compound  space group  case  theory  remark  conduction-band effective mass [m_0]
MnI2  No. 12  +1.6% uniaxial deformation along [010]  rev-vdW-DF2  doubtful  1.44